formula	symmetry	system	functional	T<sub>c</sub> (isotropic Migdal–Eliashberg) [K]
YZr<sub>2</sub>N<sub>3</sub>	P-3m1	spin-orbit: if heavy	isotropic Eliashberg theory in r²SCAN	6.1